Simulation summary

Within r²SCAN, SnPb4S5 (010) (C2/m) (8.3 Å film) is found to have a theoretical min. direct gap of 1.496 eV.
A Cd substitutional on Li (Cd_Li) in WLiFrO4 (I-4) (1 in 4) was studied in r2SCAN0, where its theoretical maximum bandgap in the neighbourhood of the Fermi energy equals 4.636 eV, its theoretical gap between the highest occupied and lowest unoccupied levels equals 1.597 eV, its total spin moment per cell equals 1 Bohr magnetons and its maximum site-projected spin moment equals 0.296 Bohr magnetons.